| crystal | symmetry | system | method | remark | result |
|---|---|---|---|---|---|
| Sr2CdO3 | Immm | - | r2SCANh | - | calculated widest gap near the Fermi level 3.185 eV; calculated gap between filled and empty levels 3.185 eV |
| K₂S₂O₅ | P2₁/m | neutral K-site vacancy (V_K) (site 2 of 2), 36-atom simulation cell | DFT (PBEsol) | - | calculated widest gap near the Fermi level 3.264 eV; calculated gap between filled and empty levels 0.000 eV |
| In2GaAl4P7 | Imm2 | Pb substituting for In, 1 in 4 | HSE06 hybrid DFT | doubtful: the run may have ended in a false, metastable or unconverged electronic or spin state | calculated widest gap near the Fermi level 1.043 eV; calculated gap between filled and empty levels 0.000 eV; net spin moment of the cell 0.000 μB; largest spin moment on one atom 0.000 μB |
| Sr₂H₃NO₆ | P6̄2m | Ca substituting for Sr (Ca_Sr), 1/4 substitution | r2SCAN+D4 | - | calculated widest gap near the Fermi level 3.340 eV; calculated gap between filled and empty levels 3.340 eV |